{"formula": "MnNi3Se4", "sg": "P-43m, no. 215", "xc": "HSE", "calculated energy gap [eV]": 0.00}
{"formula": "wurtzite cadmium selenide", "sg": "P63mc, no. 186", "case": "Cr-for-Cd substitution (CrCd), 1-in-18 replacement", "xc": "r²SCAN", "cell parameter a [Å]": 4.319, "lattice parameter c [Å]": 7.086, "mean distance between the dopant and its 4 nearest neighbours [Å]": 2.541, "lattice volume change on a per-atom basis [%]": -0.831}
{"formula": "TiCoNi4Al4", "sg": "Cm, no. 8", "case": "(010) slab, film thickness 4.1 Å", "xc": "SevenNet-l3i5 (machine-learned potential)", "surface energy σ [J/m²]": 1.56}
{"formula": "V2Pt", "sg": "I4/mmm, no. 139", "case": "(101) slab, film thickness 12.9 Å", "xc": "GGA-PBEsol", "workfunction [eV]": 4.50}